Calculated properties

crystal & symmetry & theory & volume per atom [Å^3/atom] \\
\hline
orthorhombic hafnium ruthenium silicide (HfRuSi2) & Immm, no. 71 & r2SCAN & 15 \\
At2Cl & C2 & r²SCAN+rVV10 & 40 \\
orthorhombic intermetallic HfRh2 & Cmmm, no. 65 & r2SCAN & 16 \\
tetragonal intermetallic MnCoAl2 & P4/mmm, no. 123 & r2SCAN & 12 \\
tetragonal intermetallic Ni5ZnGa4 & P4/mmm, no. 123 & r2SCAN & 12 \\
tetragonal intermetallic SrPdIn2Sn & I4mm, no. 107 & r2SCAN & 26 \\
orthorhombic intermetallic PrNiGa & Pnma, no. 62 & r2SCAN & 19 \\
rhombohedral Na3CmCl6 & R3, no. 146 & r²SCAN+rVV10 & 26 \\
Tl6ReCl12 & R-3 & r²SCAN+rVV10 & 29 \\
monoclinic cerium phosphide (CeP2) & Cc, no. 9 & r2SCAN & 22 \\
Sr3Au4Zn7 & C2/m & r2SCAN & 21 \\
tetragonal intermetallic TaNbMo & I4mm, no. 107 & r2SCAN & 17 \\
orthorhombic intermetallic LaYSc2 & Cmmm, no. 65 & r2SCAN & 29 \\
NaGe(CO3)(PO4) & P21/m & r2SCAN & 12 \\
Hf2Cr4Al3C3 & C2/c & r2SCAN & 13 \\
monoclinic Cs2GeSe4 & C2/m, no. 12 & r²SCAN+rVV10 & 36 \\
monoclinic intermetallic YMg2Ga4 & C2/c, no. 15 & r2SCAN & 20 \\
monoclinic AlPSe & P21/m, no. 11 & r²SCAN+rVV10 & 25 \\
tetragonal Rb2ZrBr2Cl4 & I4/mmm, no. 139 & r²SCAN+rVV10 & 30 \\
ScZr2AgN & P4/mmm & r2SCAN & 18 \\
monoclinic intermetallic Sc3CuGa3 & C2/m, no. 12 & r2SCAN & 18 \\
VRh2Zn & P4/mmm & r2SCAN & 13 \\
monoclinic silver cobalt fluoride (Ag2CoF6) & P21/c, no. 14 & r²SCAN+U & 14 \\
ZrTi4In & Cmmm & r2SCAN & 19 \\